Compound & Symmetry & Case & Method & Remark & Bader charge of P [e] & Bader volume of P [Å³] \\
\hline
Pd & No. 225 & P bound to a monovacancy, nearest neighbors of P: 8 Pd & DFT-r2SCAN & run without spin, though r2SCAN would give the crystal moments & 0.15 & 13.7 \\
Si$_{2}$Ti & No. 63 & migration of the P interstitial, kick-out ground state P_Si, highest-energy saddle point along [001], nearest neighbours of P: 4 Si, 4 Ti, Si host atoms displaced from lattice positions & DFT-r2SCAN & - & -1.80 & 17.8 \\
NTi & No. 225 & migration of the P interstitial, at the rate-limiting saddle point for three-dimensional migration, P adjacent to 2 N and 2 Ti, while at equilibrium P replaces one N and pushes it off its site & DFT-r2SCAN & - & 0.50 & 10.0 \\